Simulation summary

Within RPBE on r2SCAN geometries, Li solute in titanium monosilicide (TiSi) (space group #62) (chemical-potential range limited by precipitation of the pure elements or by vacancies forming spontaneously, without other compounds as competing phases) (remark: the same calculation in r2SCAN missed its lab check) is found to have an equilibrium activation energy for diffusion by the Si vacancy mechanism, relative to its most stable site (Ti-rich limit) of 3.43 eV and an equilibrium activation energy for diffusion by the Si vacancy mechanism, relative to its most stable site (Si-rich limit) of 6.44 eV.

La solute in iridium monosilicide (IrSi) (space group #62) (chemical-potential range limited by precipitation of the pure elements or by vacancies forming spontaneously, without other compounds as competing phases) was studied in PBEsol on r2SCAN geometries (remark: the same calculation in r2SCAN missed its lab check; may not be converged with the cell's size; this route is in doubt), where its equilibrium activation energy for diffusion by the Si vacancy mechanism, relative to its most stable site (Ir-rich limit) equals 1.88 eV and its equilibrium activation energy for diffusion by the Si vacancy mechanism, relative to its most stable site (Si-rich limit) equals 4.96 eV.